Calculated properties

According to DFT-r2SCAN, a SrCa3Cu(100) slab (P21/m, No. 11) (top layer Sr, then Ca) has an average surface stress (f_xx + f_yy)/2 (positive in tension) of -0.1 N/m.
According to DFT-r2SCAN, the (110) surface of SrBe13 (Fm-3c) (ending in Be over 2 Be) has an average surface stress (f_xx + f_yy)/2 (positive in tension) of 0.5 N/m.
At the DFT-r2SCAN level, the (101) surface of BaLaCuS3 (Pnma) (ending in Ba over S, S and S) shows an average surface stress (f_xx + f_yy)/2 (positive in tension) of -0.1 N/m.
At the DFT-r2SCAN level, a La6SnBi(101) slab (P4/mmm, No. 123) (top layer a half layer of LaBi, then 2 La) shows an average surface stress (f_xx + f_yy)/2 (positive in tension) of 1.3 N/m.
According to DFT-r2SCAN, an YRhPtSi2(112) slab (P4/nmm, No. 129) (top layer PtSi, then Y2Rh2Si2) has an average surface stress (f_xx + f_yy)/2 (positive in tension) of 2.3 N/m.
According to DFT-r2SCAN, an Y11In6Ge4(101) slab (I4/mmm, No. 139) (top layer 2 In, then Y) has an average surface stress (f_xx + f_yy)/2 (positive in tension) of 1.2 N/m.
According to DFT-r2SCAN, a TiAsSe(011) slab (Immm, No. 71) (top layer Se, then As) has an average surface stress (f_xx + f_yy)/2 (positive in tension) of 0.7 N/m.
At the r2SCAN+U+rVV10 level, a CrF4(110) slab (C2/c, No. 15) (top layer F, then F, F, F, F and F) shows an average surface stress (f_xx + f_yy)/2 (positive in tension) of 0.0 N/m.